First-principles data

The V_Al defect in AlN (charge -1, spin 1, about Cs symmetry, nucleus: Al with 4 N at 1.87 to 1.90 Å, 1.87 Å from the atom with the most spin) was studied in DD-PBE0 on HSE06 geometries, where its ²⁷Al nuclear quadrupole coupling constant (NQCC) equals 3.85 MHz and its Voronoi spin population of the atom equals 0.001 electrons. The Cu_i defect in α-Al2O3 in R-3c (charge +3, spin 1, about S6 symmetry, nucleus: Al with 6 O at 1.80 to 2.11 Å, 2.85 Å from the atom with the most spin, mean of 6 alike) was studied in PBEsol on HSE06 geometries, where its ²⁷Al nuclear quadrupole coupling constant (NQCC) equals -2.89 MHz and its Voronoi spin population of the atom equals -0.001 electrons.